[r2SCAN+SOC] tetragonal LuPd2Si2 (lutetium palladium silicide) (I4/mmm), neutral Pd vacancy, 25-atom host supercell, chemical potentials taken from the elemental phases: defect formation energy = 1.88 eV
[DFT-PBEsol] Y4CNS2 (P-3m1), neutral C vacancy, 32-atom cell, from the pure elements: defect formation energy = 1.45 eV